Computed values

rev-vdW-DF2 predicts that a single Ti atom adsorbed on a suspended 2H-WS2 monolayer (remark: the same atoms are lower as another defect; not checked against measurements) has a charge-neutral formation energy, hcp Ti reference of 3.18 eV. rev-vdW-DF2 gives V_Se–V_Se (adjacent, opposite faces) in free-standing 1T-PtSe2 monolayer (remark: depends on the cell's size; not checked against measurements) an uncharged defect formation energy with solid selenium as the reservoir of 4.06 eV, a defect formation energy in the neutral charge state, Pt-rich limit of 3.18 eV and a defect formation energy in the neutral charge state, Se-rich limit of 4.06 eV.